| formula | space group | system | method | result |
|---|---|---|---|---|
| hexagonal La2O3 | P-3m1, #164 | N substitutional on O, charge -1, on the O site with 4 La at 2.37 to 2.45 Å | r²SCAN | Bader charge of La (mean over 3 atoms 2.3 Å from the defect's centre) 2.01 e; Bader charge of La (one atom 2.4 Å from the defect's centre) 2.01 e; Bader charge of O (mean over 3 atoms 3.0 Å from the defect's centre) -1.37 e; Bader charge of O (mean over 3 atoms 3.2 Å from the defect's centre) -1.44 e; Bader charge of La (one atom 3.6 Å from the defect's centre) 2.08 e; Bader charge of O (mean over 4 atoms 3.9 Å from the defect's centre) -1.37 e |
| Au | Fm-3m, #225 | substitutional La on the Au site at the maximum of the generalized stacking fault energy (GSFE) curve for 1/6[11-2] slip on the (111) plane | r²SCAN | Bader charge of La (on the site nearest the fault plane) 1.66 e; distance from La to its nearest atom (on the site nearest the fault plane) 3.002 Å; Bader charge of La (far from the fault) 1.64 e; distance from La to its nearest atom (far from the fault) 3.002 Å; relaxation volume (far from the fault) 16.6 Å³ |